Calculated properties

InNbO₄ [C2/m] by DFT-r2SCAN -> formation energy -2.46 eV/atom